DFT results

monoclinic HfO2 in P21/c, C on O's site next to Sc on Hf's site, charge +1, spin 1, on the O site with 3 Hf at a mean 2.08 Å, about C1 symmetry, nucleus: O with 4 Hf at 2.16 to 2.29 Å, 2.65 Å from the atom with the most spin | HSE06 (remark: the ground state is unsure) | ¹⁷O A_iso -5.10 MHz | anisotropic ¹⁷O hyperfine coupling constant b (A∥ = a + 2b) -2.00 MHz | ¹⁷O NQCC -0.76 MHz | asymmetry of the EFG tensor 0.17 | N↑ − N↓ in the atom's Voronoi cell 0.028 electrons | s-orbital spin population in the atom's PAW sphere 0.001 electrons